{"compound": "[La(SO₄)(OH)(H₂O)₆] in water", "system": "distorted dodecahedral, singlet, ligand bound by 1 sulfuryl O; ligand, in any protonation state: sulfate", "method": "B3LYP-D4/C-PCM with no outer waters", "r(O–H) for the most positive H [Å]": 0.971, "zero-point energy correction [kJ mol⁻¹]": 451.7, "co-ordination number of the lanthanum centre": 8}